DFT results

## BiCs3Br6 (space group P42/m)
r2SCAN shifted to the HSE06 gap+SOC results
real part of the refractive index at 589 nm with the electric field perpendicular to c: 2.06
refractive index nc at 589 nm: 2.05

## NpU2Tl3Te6 (space group C2/m)
r2SCAN+rVV10 shifted to the HSE06 gap results
principal refractive index at 589 nm (3° from a): 2.67
refractive index for 589 nm light polarised parallel to the b-axis: 2.93
n (λ = 589 nm, E nearly ⊥ ab): 3.30